baddeleyite-type HfO₂, substitutional chromium on the hafnium site, charge +1, spin 1/2, about C1 symmetry, nucleus: Cr with 6 O at 1.64 to 2.22 Å, part of the defect and with the most spin by HSE06 (remark: transition-metal guests' couplings missed their lab check; the orbital term is left out, and may be large) => isotropic component of the chromium-53 hyperfine tensor 27.4 MHz, chromium-53 anisotropic hyperfine coupling T (A∥ = a_iso + 2T) 27.2 MHz
β-Si₃N₄ (space group P6₃/m, No. 176), substitutional chromium on the silicon site, charge 0, spin 1, about Cs symmetry, nucleus: Cr with 4 N at 1.79 to 1.84 Å, part of the defect and with the most spin by PBEsol on HSE06 geometries (remark: transition-metal guests' couplings missed their lab check; the orbital term is left out, and may be large) => isotropic component of the chromium-53 hyperfine tensor 20.3 MHz, chromium-53 anisotropic hyperfine coupling T (A∥ = a_iso + 2T) 5.39 MHz
beta-Ga₂O₃, substitutional chromium on the gallium site, charge 0, spin 3/2, on the Ga site with 6 O at a mean 2.00 Å, about Cs symmetry, nucleus: Cr with 6 O at 1.96 to 2.04 Å, part of the defect and with the most spin by PBEsol on HSE06 geometries (remark: transition-metal guests' couplings missed their lab check; the orbital term is left out, and may be large) => isotropic component of the chromium-53 hyperfine tensor 27.4 MHz, chromium-53 anisotropic hyperfine coupling T (A∥ = a_iso + 2T) -0.89 MHz
diamond cubic Si (space group Fd-3m), Cr on Si's site, charge 0, spin 1, about Td symmetry, nucleus: Cr with 4 Si at 2.44 to 2.45 Å, part of the defect and with the most spin by HSE06 (remark: transition-metal guests' couplings missed their lab check; may be spin-contaminated; the orbital term is left out, and may be large) => isotropic component of the chromium-53 hyperfine tensor 10.2 MHz, chromium-53 anisotropic hyperfine coupling T (A∥ = a_iso + 2T) 0.00 MHz